1. Cu$_{3}$Si$_{2}$ [R-3m], Si$_\text{Cu}^{×}$ defect (next to 6 Cu and 6 Si), 35-atom host supercell: DFT (PBEsol) N(E) within ~0.4 eV of E$_{F}$ 0.277 states/eV per atom
2. MoSi$_{2}$C$_{3}$ [P6$_{3}$mc], Cu$_\text{i}^{×}$ defect, pure-element reservoirs, 48-atom supercell: rev-vdW-DF2 (remark: doubtful: it includes the strain energy of another functional's geometry) formation enthalpy 3.38 eV
3. TaPt$_{5}$ (0 1 0) surface [Cmmm], film thickness 11.8 Å: DFT (PBEsol) N(E) within ~0.2 eV of E$_{F}$ 0.715 states/eV per atom
4. Al$_{4}$PAs$_{2}$Sb [I-4]: GFN1-xTB (tight binding) Debye temperature from elastic constants 318.7 K
5. UOS [P4/nmm], Br substituting for S, 1 in 8: PBEsol+U+SOC (remark: doubtful) N(E) within ~0.4 eV of E$_{F}$ 0.112 states/eV per atom
6. TaNb$_{4}$Cu$_{4}$Si$_{4}$ [I4/m], V$_\text{Si}^{×}$ defect, pure-element reservoirs, 26-atom supercell: DFT (PBEsol) formation enthalpy 3.75 eV
7. Ga$_{6}$Al$_{2}$AsSb$_{7}$ [P3m1], V$_\text{Ga}^{×}$ defect (site 2 of 6), pure-element reservoirs, 48-atom supercell: DFT (PBEsol) formation enthalpy 2.01 eV
8. lithium azide (LiN3) [C2/m], (010) surface, 9.9 Å film: hybrid DFT (HSE06) electron affinity 1.42 eV
9. ScAgGa [P6$_{3}$/mmc]: PET-MAD-S 1.6 (machine-learned potential) (remark: without LO-TO splitting) top zone-centre optical mode 254 cm⁻¹
10. TaIrRhZn [I-4m2], Ga$_\text{Zn}$ defect, 12.5% Ga doping: hybrid DFT (HSE06) N(E) within ~0.4 eV of E$_{F}$ 0.234 states/eV per atom
11. Ca6Pt5Ag [Cmmm], (010) surface, 22.0 Å film: DFT (r2SCAN) vacuum work function 2.85 eV
12. Sc$_{4}$IrPd$_{3}$ [P4/mmm], Ag$_\text{Pd}$ defect (14-fold site), site fraction 1/12: DFT (r2SCAN) (remark: doubtful) ΔE$_{sub}$ 1.42 eV
13. Ir$_{4}$CuGa$_{3}$ [I4/mmm]: DFT (r2SCAN) lattice constant a 4.249 Å, lattice constant c 12.00 Å, density ρ 15.96 g/cc, nearest-neighbor distance averaged over all atoms 2.576 Å, separation of the closest pair of atoms 2.566 Å
14. SrPtIn [Pnma], (010) surface, 4.5 Å film: DFT (r2SCAN) nearest-neighbor distance averaged over all atoms 2.752 Å, distance between the top and bottom atomic planes of the slab 3.198 Å, separation of the closest pair of atoms 2.648 Å
15. Ga$_{7}$AlN$_{6}$P$_{2}$ [P3m1], Sn$_\text{P}$ defect (next to 1 Al and 3 Ga), site fraction 1/8: DFT (PBEsol) ΔE$_{sub}$ 2.04 eV
16. Ag2ZnIn [I4/mmm], (100) surface, 6.2 Å film: DFT (PBEsol) vacuum work function 4.36 eV
17. La$_{8}$Pt$_{5}$AuPb$_{2}$ [Fmm2]: DFT (PBEsol) N(E) within ~0.4 eV of E$_{F}$ 0.737 states/eV per atom, mixing enthalpy with respect to Pmm2 La$_{4}$Au$_{3}$Pb and Pmm2 La$_{4}$Pt$_{3}$Pb 5.268 meV/atom
18. Y$_{2}$RhAl$_{4}$Ge$_{2}$ (1 0 0) surface [I4/mmm], film thickness 6.2 Å: HISS N(E) within ~0.2 eV of E$_{F}$ 0.364 states/eV per atom
19. Ga₂Zn₃Se₆ [R3], B replacing Zn, site fraction 1/9: PET-OMAD-S (machine-learned potential) ΔE$_{sub}$ 2.05 eV
20. La$_{8}$Al$_{2}$Sb$_{2}$Se$_{3}$S [C2/m]: hybrid DFT (HSE06) N(E) within ~0.4 eV of E$_{F}$ 0.365 states/eV per atom, mixing enthalpy with respect to P2/m La$_{4}$AlSbSe$_{2}$ and P2/m La$_{4}$AlSbS$_{2}$ 1.047 meV/atom
21. Ir$_{2}$Pt (0 1 0) surface [Cmcm], film thickness 11.6 Å: DFT (PBEsol) surface formation energy 2.54 J m-2
22. ScTaO$_{4}$ (scandium orthotantalate) [Pmn2$_{1}$], (1 0 0) facet, film thickness 7.8 Å: DFT (r2SCAN) calculated E$_{g}$ (direct) 5.093 eV
23. Au$_{4}$Ag$_{3}$Sn$_{2}$ (1 1 0) surface [C2/m], film thickness 7.7 Å: hybrid DFT (HSE06) (remark: doubtful: it includes the strain energy of another functional's geometry) surface formation energy 0.71 J m-2
24. VSnO$_{4}$ (1 1 0) surface [I4$_{1}$md], film thickness 13.9 Å: DFT (r2SCAN) nearest-neighbor distance averaged over all atoms 1.902 Å, distance between the top and bottom atomic planes of the slab 13.46 Å, separation of the closest pair of atoms 1.735 Å
25. BaGeP$_{2}$ [I-42d], V$_\text{Ge}^{×}$ defect, 32-atom host supercell: RS-DDH calculated largest gap near E$_{F}$ 0.408 eV, calculated occupied-unoccupied gap 0.211 eV
26. Pd$_{2}$Au$_{2}$Ag$_{3}$ (1 1 0) surface [C2/m], film thickness 3.7 Å: optB88-vdW (remark: doubtful: it includes the strain energy of another functional's geometry) surface formation energy 1.46 J m-2
27. MnGeTe$_{3}$ [R-3], 2D form, 1L nanosheet: DFT (r2SCAN) (remark: doubtful: it includes the strain energy of another functional's geometry) ΔH$_{f}$ -0.25 eV per atom
28. Rh$_{7}$Co$_{2}$ (0001) surface [P-31m], film thickness 12.8 Å: r2SCAN+rVV10 (remark: not the ground state) N(E) within ~0.2 eV of E$_{F}$ 1.109 states/eV per atom, electron spin polarization in an energy window around E$_{F}$ -4.08 %, maximum local spin moment 2.301 μ_B
29. Pt$_{3}$Ni$_{4}$ (0 1 0) surface [Immm], film thickness 8.9 Å: DFT (PBEsol) vacuum work function 5.27 eV
30. K$_{2}$NbRuO$_{6}$ [Fm-3m], C$_\text{i}^{×}$ defect, 30-atom host supercell: rMS-RPBEl N(E) within ~0.4 eV of E$_{F}$ 0.426 states/eV per atom
31. TiSn3S8 [P-3m1], N substituting for S (site 3 of 4), 1 in 24: r2SCAN+D3(BJ) calculated largest gap near E$_{F}$ 0.776 eV, calculated occupied-unoccupied gap 0.776 eV
32. Au$_{4}$Ag$_{5}$ (1 1 0) surface [I4/mmm], film thickness 18.3 Å: DFT (PBEsol) calculated energy band gap 0.00 eV